Relaxed structures from a DFT study of Cl on N's site in Al7BN8 (Cm)

They can include metastable forms and reference structures, such as a clean host or a free molecule. Learned potentials proposed many of the starting structures, and made any amorphous part.

A periodic cell (Al42B6ClN47, charge -1, atomic moments summing to 0.5 μB), relaxed in r2SCAN with forces of up to 0.26 eV/Å left:
96
Lattice="9.7657 0 0.0055 4.8829 -9.1373 0.0027 -0.0177 0 -10.5579" pbc="T T T"
Al 4.871 -9.13 -10.524
N 7.98 -9.104 -10.468
Al 9.645 -6.098 -10.481
N 12.888 -6.072 -10.532
Al 4.856 -3.068 -10.534
N 7.994 -3.079 -10.501
Al 9.867 -3.029 -10.471
Al 4.989 0 -10.529
Al 7.364 -7.464 -9.785
N 5.459 -7.594 -9.653
N 10.45 -7.614 -9.716
Al 12.273 -7.587 -9.684
N 5.5 -4.555 -9.627
Al 7.421 -4.644 -9.573
N 10.35 -4.58 -9.621
Al 12.211 -4.612 -9.616
N 5.451 -1.553 -9.636
Al 7.334 -1.579 -9.639
Al 2.476 -1.497 -9.564
N 10.353 -1.462 -9.522
N 8.358 -6.453 -8.531
Al 9.896 -7.418 -7.97
Al 4.832 -7.566 -7.871
Al 9.675 -4.612 -7.875
Al 4.926 -4.54 -7.858
N 12.716 -7.433 -7.808
N 3.019 -4.739 -7.784
N 7.767 -1.58 -7.784
Al 4.988 -1.504 -7.839
N 7.807 -4.164 -7.704
N 3.107 -1.655 -7.711
Al 9.69 -1.504 -7.74
Cl 7.113 -8.357 -7.483
Al 7.368 -5.861 -7.062
Al 12.212 -9.066 -6.976
N 10.302 -9.019 -7.028
N 5.515 -6.061 -7.016
B 12.199 -6.068 -7.002
N 10.631 -6.024 -6.966
N 10.338 -3.088 -6.981
N 5.639 -3.005 -6.962
B 7.262 -2.95 -6.973
Al 2.41 -3.198 -6.926
B 2.568 -0.712 -6.6
N 12.747 -6.124 -5.351
Al 4.869 -6.126 -5.292
N 7.985 -6.137 -5.324
Al 9.871 -6.105 -5.256
Al 9.711 -3.08 -5.252
N 7.824 -3.025 -5.345
Al 9.765 -0.096 -5.34
N 3.069 -3.119 -5.196
Al 4.949 -3.066 -5.232
N 3.054 -0.214 -5.219
Al 4.926 -0.026 -5.241
N 7.879 -0.018 -5.214
N 5.48 -7.685 -4.442
Al 7.365 -7.665 -4.419
N 5.469 -4.625 -4.369
Al 7.35 -4.613 -4.401
N 10.347 -7.639 -4.333
Al 12.221 -7.65 -4.327
Al 2.457 -4.604 -4.32
N 10.345 -4.573 -4.323
N 10.312 -1.584 -4.307
N 5.474 -1.541 -4.319
Al 7.338 -1.522 -4.311
Al 2.426 -1.674 -4.238
Al 4.938 -7.666 -2.623
Al 9.8 -7.605 -2.558
N 7.886 -7.54 -2.589
N 7.887 -4.683 -2.594
Al 4.915 -4.571 -2.595
N 12.784 -7.759 -2.5
Al 9.804 -4.594 -2.543
N 3.003 -4.459 -2.489
Al 4.932 -1.558 -2.549
Al 9.79 -1.524 -2.532
N 7.886 -1.411 -2.472
N 3.011 -1.697 -2.434
N 5.649 -6.111 -1.816
B 7.3 -6.064 -1.825
N 10.386 -6.102 -1.677
Al 12.227 -6.107 -1.674
B 2.431 -3.052 -1.656
N 5.518 -3.078 -1.7
Al 7.362 -3.088 -1.673
N 10.559 -3.046 -1.684
N 0.648 -0.012 -1.697
Al 2.488 -0.011 -1.677
N 5.679 -0.018 -1.731
B 7.326 -0.031 -1.7
N 7.79 -6.047 -0.386
N 2.966 -3.045 -0.069
N 7.879 -0.03 -0.112
Al 5.009 -6.062 -0.023
